Calculated properties

| Crystal | Case | Functional | Remark | Result |
|---|---|---|---|---|
| trisilylamine adsorbed on Si(100)-(2×1), with one OH and one H on each dimer, and every OH on the same side of the row | adsorbed as the whole molecule, 0.85 per square nanometre | r2SCAN+rVV10 | - | shortest hydrogen bond donated by surface O-H groups, H···N distance 1.98 Å; largest Si-N bond length change upon adsorption 0.020 Å |
| O_i at the Σ3 (112)[11̄0] STGB in CsCl-type RuAl | 1.15 solute atoms/nm² | PBEsol + Landauer transport | the same calculation in r2SCAN missed its lab check on pure metals' clean boundaries | added area-specific resistance vs. the undoped boundary 0.1 fΩ m²; resistance–area product (RA) 0.722 fΩ m²; average probability of electron reflection 49.6 %; conductance per area from the Landauer formula 0.6873 ×10¹⁵ S/m² |
| gaseous Pd(allyl)2 | name: bis(allyl)palladium | ωB97M-V//ωB97X-D3(BJ) | not checked against measurements | vertical ionization energy 7.70 eV; adiabatic ionization potential 7.35 eV |
| Ru(0001)-(2×2) with 0.25 ML of O in hcp sites | O atom (bonded to C, and to Ru of the surface) of intact adsorbed acetic acid, adsorbed at a surface density of 0.99 × 10¹⁴ per cm² | r2SCAN ΔSCF on r2SCAN+rVV10 geometries | not checked against measurements | O 1s BE shift (after adding the work function of the surface without adsorbates, reference: O attached to C in AcOH vapor) -0.85 eV; initial-state term of ΔEB(O 1s) relative to O attached to C in AcOH gas, after adding the work function Φ of the adsorbate-free surface 2.05 eV; core-hole screening part of the O 1s CLS relative to O bonded to C in an isolated AcOH molecule, with the pre-adsorption surface work function added to the binding energy -2.90 eV |
| gaseous CH2Ph | name: benzyl radical | ωB97M-V without VV10//ωB97X-D3(BJ) | not checked against measurements | mean static electronic polarizability volume α′ 13.1 Å^3 |
| 3-hexyne adsorbed on hydroxylated anatase TiO2(001), with 4.7 terminal OH per nm² | adsorbed as the whole molecule, 0.78 per square nanometre | HSE06-D3//r2SCAN+rVV10 | not checked against measurements; the real surface's reconstruction is left out | Ead (negative values indicate attraction to the surface) -0.83 eV |
| the gas-phase dissociative ionization e⁻ + POCl2 → POCl + Cl⁺ + 2 e⁻ | - | B2GP-PLYP-D3(BJ)//ωB97X-D3(BJ) | not checked against measurements | reaction threshold energy from thermochemistry at 0 K 14.48 eV |
| oxygen-vacancy–nitrogen complex near the interface of an amorphous Al₂O₃ film on amorphous In₃GaZn₂O₈ | in the amorphous In₃GaZn₂O₈, 6.7 Å away from interface 2 | r²SCAN | one site in one model; the defect moves or rebonds away from this site; a lower structure may be missing; includes a wider rearrangement of the stack; an unsure charge correction; not checked against measurements | energy required to remove the N atom to a free atom, with the Fermi level at the VBM of amorphous In₃GaZn₂O₈ 2.67 eV; N binding energy with EF at midgap of a-In₃GaZn₂O₈ (free-atom reference, positive = bound) 1.49 eV |